crystal, case, theory, remark, "Cu 2p3/2 core-level binding energy (CLBE, Fermi-level reference, aligned to one measured peak) [eV]", copper 2p3/2 core-electron binding energy shift (ΔCEBE) from the same level in the substrate [eV]
bare Cu(100) surface, "surface Cu atom (bonded to 8 Cu, and to Br of the adsorbate; level with the adsorbate-free surface's top heavy atom; one of 4 alike) beside reacted HBr (split into Br (on Cu) and H (on Cu)), θ = 0.99 nm⁻²", RPBE ΔSCF on r2SCAN+rVV10 geometries, other products may be lower, 932.54, -0.27